DFT results

Calculations on an O atom (bonded to 1 In, 1 Ga and 1 Zn; 2.79 Å from the defect) at an O vacancy (charge +2; the missing O was bonded to 1 In, 2 Ga and 1 Zn; nearest metals In at 2.4 Å, Ga at 2.5 Å, Zn at 2.5 Å, Ga at 2.7 Å and Ga at 3.3 Å) in a-InGaZnO<sub>4</sub> (low density, 5.53 g/cc) with r2SCAN meta-GGA (remark: such values missed their lab check; a learned potential made the glass) yield an oxygen-17 quadrupolar coupling C_Q of 4.96 MHz and a η<sub>Q</sub> of 0.45.